Calculated properties

r2SCAN on HSE06 geometries predicts that the F_O–v_Mg pair in MgO (magnesium oxide) [Fm-3m] (charge 0, spin 1/2, about C4v symmetry, nucleus: F with 5 Mg at 2.07 to 2.18 Å, part of the defect, 4.31 Å from the atom with the most spin) (remark: HSE06, which gave the structure, may spread the hole too far) has an integrated spin magnetization in the atom's Voronoi volume of 0.000 electrons. r2SCAN gives Be dissolved in ZrB₂ (zirconium diboride) [P6/mmm] (chemical potentials bounded by the elemental phases or spontaneous vacancy formation, competing compounds not considered) (remark: this method missed its lab check; may not be converged with the cell's size; this route is in doubt) an activation energy for Zr-vacancy-mediated diffusion at equilibrium under Zr-rich conditions, referenced to the most stable site of 14.76 eV and an equilibrium activation energy Q for diffusion via Zr vacancies in the B-rich limit, measured from its lowest-energy site of 6.76 eV. transition-state theory on RPBE with PBEsol's prefactor gives a single Pd adatom at a close-packed step on vicinal Nb(110) (remark: the same calculation in r2SCAN+rVV10 missed its lab check on barriers; the slab's magnetism may be an artefact) an intralayer hop rate per path on the terrace, 25 °C of 170000 s⁻¹, an intralayer hop rate per path on the terrace, 100 °C of 4.3e+06 s⁻¹, an intralayer hop rate per path on the terrace, 250 °C of 1.7e+08 s⁻¹ and an intralayer hop rate per path on the terrace, 400 °C of 1.3e+09 s⁻¹. PBEsol gives the band of the Hf-Cl stretch of Cl bonded to Hf (one mode per cell) at the reacting site after the step HfCl3* → HfCl2* + Cl* (earlier: HfCl4 dissociates at its bond to Cl) on bare m-HfO₂(-111) (supercell cross-section 1.3 nm²) (remark: the product may have lower forms) an average interatomic distance in the bonds that stretch of 2.328 angstrom. PBE0-D3(BJ)/SMD//B3LYP-D4 with 12 explicit outer waters predicts that Pt(OH)₄(H₂O)₂ + C₂H₈N₂ = Pt(C₂H₈N₂)(OH)₄ + 2 H₂O (aqueous) (ligand, in any protonation state: ethylenediamine) (remark: not checked against measurements, and ωB97M-V/SMD's mean absolute error on binding constants is 2.5 log units; a structure keeps a stray imaginary mode) has a log K at 25 °C of 27.2. r2SCAN+rVV10 gives the reaction N(g) → N(surface) on rearranged form of bare C54-TiSi2(001), after adsorbing 3.8 N per nm² (1.57 nm² cell) (remark: not checked against measurements; a rebuilt layer, which a real surface needn't reach) an integral reaction energy at this coverage, averaged from zero coverage of -6.52 eV. harmonic transition-state theory on r2SCAN+rVV10//rev-vdW-DF2 predicts that the reaction Hf(NH2)Br* → HfBr* + NH2* on Hf/N-terminated HfN(100) (remark: the same calculation in rev-vdW-DF2 missed its lab check on barriers) has a log10 k_fwd (s⁻¹) at 200 °C of -4.7, a log10 k_fwd (s⁻¹) at 300 °C of -1.7, a log10 k_fwd (s⁻¹) at 400 °C of 0.5 and a log10 of the reverse rate constant in s⁻¹ at 300 °C, per site at unit coverages of 10.2. rev-vdW-DF2 predicts that an ordered monolayer of the alcohol C12H26O (R-OH → RO* + H*, R = dodecyl, H* on a surface anion) on uncovered (110) surface of TiO₂ with the rutile structure (coverage 2.61 molecules nm⁻², 1 per surface cell) (remark: this kind of calculation missed its lab check; sensitive to the slab's thickness) has a molecular layer thickness, taken as the vertical distance from the uncoated surface's top atom to the layer's top atom, H not counted of 7.7 angstrom. r2SCAN gives silicon at the [1-10] tilt Σ3 (111) symmetric coincidence-site-lattice grain boundary in BCC Ta (substitutional at the most compressed Ta site, one solute per 0.76 nm²) (remark: this method missed its lab check) a segregation energy from substitutional solution in bulk tantalum (negative when the solute is bound) of -1.71 eV. LAK on r2SCAN geometries gives a Zn atom (bonded to 4 O; 3.52 Å from the defect) at an O vacancy holding one H (charge -1; as H on metal; the missing O was bonded to 1 In, 1 Ga and 2 Zn; nearest metals In at 2.0 Å, Zn at 2.0 Å, Zn at 2.1 Å, Ga at 2.2 Å and Zn at 3.4 Å) in amorphous In-Ga-Zn-O (In:Ga:Zn = 1:1:2) (remark: such values missed their lab check; a learned potential made the glass; metals trap two of the electrons, and in HSE06 such forms are almost never as stable as charge +1) a ⁶⁷Zn quadrupolar coupling constant C_Q of 16.3 MHz. r2SCAN+rVV10//rev-vdW-DF2 predicts that MoOBr* → MoBr* + O* on Si-terminated Mo₃Si(110) with 17.7 Si/nm² preadsorbed (cell cross-section 1.35 nm^2) (remark: this method puts whole depositions too far uphill; the surface itself rearranges; an adsorbed state may be short-lived; the search may have missed a lower arrangement of the layer) has a reaction energy with each species adsorbed separately of -0.85 eV. PBEsol gives an α-In₂Se₃-type monolayer of Al₂SeTe₂ (Se-Al-Te-Al-Te from the bottom) (the polar form is the one with its fourfold metal below, in a form with sixfold metals and the middle anion off-centre, on its own relaxed lattice) (remark: not checked against measurements; rough, as the gap is nearly or fully closed; the gap closes away from the polar form, so it's sensitive to the k-mesh) a total energy referenced to the polar state of -26.51 meV per 5-atom cell.